Computed values

chd adsorbed on Rh(111) precovered with 1.9 (Cp) per nm² (1.57 nm² cell, chd: 1,3-cyclohexadiene) was studied in rev-vdW-DF2 (remark: this method missed its lab check on clean surfaces; the clean surface's cell may differ in width), where its coverage-induced change in adsorption energy from the clean surface (positive if weaker) equals 0.25 eV.

CH3 adsorbed on Ir(111) precovered with 1.9 (Cp) per nm² (1.61 nm² cell) was studied in rev-vdW-DF2 (remark: this method missed its lab check on clean surfaces; the layer has a lower arrangement that the search missed; the clean surface's cell may differ in width), where its coverage-induced change in adsorption energy from the clean surface (positive if weaker) equals 0.07 eV.